Calculated properties

Compound; System; Theory; Remark; Result
α-cristobalite SiO2(101) surface with 4.9 single silanols/nm²; etch step (*O)SiF3 + HCl(g) → *OH + SiClF3(g) (HCl breaking the last Si-O back bond), 1.63 nm² cell; transition-state theory on HSE06-D3(BJ)//r²SCAN+rVV10 with a ωB97M-V cluster correction; r2SCAN+rVV10 missed its lab check on barriers; "decadic logarithm of the barrier-crossing frequency per vacant site in s⁻¹ from the gas at 1 Torr and 25 °C -13.9; decadic logarithm of the barrier-crossing frequency per vacant site in s⁻¹ from the gas at 1 Torr and 250 °C -7.1; decadic logarithm of the barrier-crossing frequency per vacant site in s⁻¹ from the gas at 1 Torr and 600 °C -3.4; common logarithm of the rate coefficient in s⁻¹ for crossing the barrier from the adsorbed state at 25 °C -10.4; common logarithm of the rate coefficient in s⁻¹ for crossing the barrier from the adsorbed state at 250 °C -0.9; common logarithm of the rate coefficient in s⁻¹ for crossing the barrier from the adsorbed state at 600 °C 4.1"
β-phase Si3N4 (0001) surface functionalized with NH2 at 6.0 groups/nm² and NH at 6.0 groups/nm²; "etch step (*N)2SnF2 + HCl(g) → (*N)SnClF2 + *NH (HCl breaking the Sn-N back bond; once the site has reacted with 1 HF; Sn in place of the reacting Si atom; the site also has a dative bond to *NH2), 1.50 nm² cell"; r²SCAN+rVV10; "this method missed its lab check on barriers; a higher saddle may lie on the way"; "transition-state energy minus the sum of the isolated reactant energies 1.89 eV; reverse barrier height (from an intermediate state) 2.45 eV"
amorphous HfO2 on amorphous InGa3Zn2O8; "Ga atom (bonded to 4 O at 1.84 to 1.87 Å; 3.9 Å into the amorphous InGa3Zn2O8 from the interface) in a stack"; PBEsol ΔSCF on HSE06 geometries; "atoms' shifts narrowly missed their lab check; one small model of the interface"; "Ga 2p binding energy shift relative to the average inside the amorphous InGa3Zn2O8 -0.41 eV; Ga 2p binding-energy shift in the initial-state approximation, referenced to the mean line inside the amorphous InGa3Zn2O8 layer -0.41 eV; final-state part of the Ga 2p CLS (vs. a-InGa3Zn2O8 interior mean) 0.00 eV"
free-standing (100) slab of polar orthorhombic (Pca21) HfO2 with 4 cation layers; polar axis c, with 2 × (O replaced by 2 F) on each face per 25 Å² cell; HSE06 on r²SCAN+rVV10 geometries; "not checked against measurements; the k-mesh can miss a band edge"; "ionisation potential averaged over the two faces 10.56 eV; χ (mean of both faces) 4.18 eV; computed E_gap (counting any surface states) 6.38 eV"